DFT results

| compound | space group | system | functional | remark | result |
|---|---|---|---|---|---|
| α-alumina | - | Al-site vacancy (V_Al), ground-state configuration in each charge state | DFT-r2SCAN | not checked against measurements | relaxation volume at charge -1, Fermi level at the top of the valence band 3.4 Å³; relaxation volume of the defect with charge -1, electron chemical potential at the CBM -4.6 Å³ |
| the reaction Ti(CH3CH(CH3)O)4(NH2)* → Ti(CH3CH(CH3)O)4(NH)* + H* on N/Ti-terminated TiN(100) | - | - | harmonic transition-state theory on RPBE//rev-vdW-DF2 | - | log10 of the forward rate constant in s⁻¹ at 200 °C -0.4; log10 of the forward rate constant in s⁻¹ at 300 °C 2.0; log10 of the forward rate constant in s⁻¹ at 400 °C 3.7; log10 of the backward rate constant in site⁻¹ s⁻¹ at 300 °C and unit coverages 7.2 |
| bare (0001)-oriented ruthenium surface | - | surface Ru atom (bonded to 9 Ru, and to O and Ru of the adsorbate; 0.1 Å above the adsorbate-free surface's top heavy atom; one of 2 alike) beside reacted RuO4 (split into O2Ru (on Ru) and 2 × O (on Ru)), at a coverage of 0.99/nm² | PBEsol ΔSCF on r²SCAN+rVV10 geometries | its lab check passed, but had no case like this; other products may be lower | Ru 3d5/2 XPS peak position on a Fermi-referenced binding-energy scale calibrated with one measured line 280.10 eV; Ru 3d5/2 relative binding energy (substrate line set to zero) 0.10 eV |
| a-InGaO (In:Ga = 1:2) | - | In atom (bonded to 6 O at 2.09 to 2.28 Å), defect-free, melt-quenched sample 2 | DFT-r2SCAN | such values missed their lab check, which had only other elements; a learned potential made the glass | ¹¹⁵In NQCC (C_Q) 184 MHz; EFG tensor asymmetry 0.76 |
| Mo(110)-(2×1) with 0.5 ML of O in threefold hollow sites | - | C atom (bonded to 2 H and 2 C; 1.9 Å above the adsorbate-free surface's top heavy atom) of intact adsorbed 3-hexyne, at a coverage of 0.89/nm² | PBEsol ΔSCF on r²SCAN+rVV10 geometries | its lab check passed, but had no case like this; a bond of the surface opens | C 1s XPS peak position on a Fermi-referenced binding-energy scale calibrated with one measured line 284.40 eV |
| CH3C(CH3)OH on Ir(111) | - | - | rev-vdW-DF2 | - | net adsorbate charge (Bader partitioning of the electron density) -0.04 e; work-function difference between the surface with and without the adsorbate, one adsorbate per 1.03 nm² -0.86 eV; highest harmonic vibrational frequency of the adsorbate 3507 1/cm |
| Br-terminated Ge(100)-(2×1) (one Br per dimer atom) | - | etch step (*Ge)2(*GeBr)GeBr + Br2(g) → (*Ge)2GeBr2 + *GeBr2 (Br2 breaking the Ge-Ge dimer bond), 1.28 nm² surface cell | RPBE//r²SCAN+rVV10 | not checked against measurements | energy change on adsorption of the intact reactant (negative if bound) 0.12 eV; energy of reaction (infinitely separated reactants to product) 1.10 eV |
| LaZnSn | P63/mmc, #194 | geometry optimized at the r²SCAN level | r²SCAN+SOC | - | product of bulk resistivity and electron mean free path for current along a, with constant mean free path 73.2 ×10⁻¹⁶ Ω m²; (ρ₀λ)_c, constant mean free path 121 ×10⁻¹⁶ Ω m²; resistivity scaling figure of merit ρλ (constant-λ approximation, from orientation-averaged σ) 84.4 ×10⁻¹⁶ Ω m² |
| the gas-phase reaction CH2C(NH2)NH2 → CHCNH2 + NH3 | - | - | PBE0-D3(BJ) | not checked against measurements | enthalpy change for the reaction at 298 K 182.1 kJ mol⁻¹; entropy of reaction at 298 K and 1 bar 162 J/(mol K) |
| Ga2O3 with an amorphous structure | - | O atom (bonded to 3 Ga; 2.81 Å from the defect) at an O vacancy (charge 0; the missing O was bonded to 3 Ga; nearest metals Ga at 1.6 Å, Ga at 1.6 Å, Ga at 3.0 Å, Ga at 3.1 Å and Ga at 3.8 Å) | DFT-r2SCAN | not checked against measurements; a learned potential made the glass; with the core hole its sign may differ | initial-state O 1s core-level binding energy shift relative to the O average in the defect-free film -0.01 eV; initial-state O 1s core-level binding energy shift relative to the same atom in the defect-free structure -0.10 eV |
| Y on Pd's site in free-standing monolayer PdSe2 (pentagonal) | - | - | r²SCAN+rVV10 | - | most stable charge state for E_F at midgap 0.00 e |
| SiMe3Cl adsorbed on bare cubic TaN(100), distorted | - | undissociated, 0.65 molecules/nm² | r²SCAN+rVV10 | the thin slab distorts; the surface is metastable, as it has a lower form; at best metastable, as a reacted form is lower in r2SCAN+rVV10 | deformation energy of the substrate 0.07 eV; molecular deformation energy on adsorption 0.06 eV; interaction energy of the strained adsorbate and surface in the distortion/interaction analysis -0.96 eV; nonlocal correlation contribution to the adsorption energy (dispersion) -0.49 eV |
| epitaxial V strained to the in-plane lattice of Rh(100) | - | 2 ML | r²SCAN+rVV10 | - | work function, φ 3.68 eV; min. distance, first deposited layer to substrate rhodium atoms 2.58 Å; unsigned Hirshfeld spin moment per atom in the outermost layer 2.12 μB; surface-layer d-band centre with respect to the Fermi level 0.47 eV |
| LiPd2Tl | I4/mmm, #139 | geometry optimized at the r²SCAN level | r²SCAN+SOC | - | product of bulk resistivity and electron mean free path for current along a, with constant mean free path 17.9 ×10⁻¹⁶ Ω m²; (ρ₀λ)_c, constant mean free path 7.79 ×10⁻¹⁶ Ω m²; resistivity scaling figure of merit ρλ (constant-λ approximation, from orientation-averaged σ) 12.5 ×10⁻¹⁶ Ω m² |
| the gas-phase reaction Al(iBu)Cl2 → AlCl2 + iBu | - | - | r²SCAN-D4//PBE0-D3(BJ) | not checked against measurements | bond strength as the dissociation enthalpy at T = 298 K 304.9 kJ mol⁻¹ |
| gaseous CH2FCH=CH2 | - | name: 3-fluoropropene | binary-encounter-Bethe (BEB) theory on Hartree-Fock orbitals with an ωB97M-V threshold | not checked against measurements | k_iz (Maxwellian, T_e = 2 eV) 1.3e-16 m³/s; k_iz (Maxwellian, T_e = 3 eV) 1.1e-15 m³/s; k_iz (Maxwellian, T_e = 5 eV) 7.8e-15 m³/s; k_iz (Maxwellian, T_e = 10 eV) 4.5e-14 m³/s |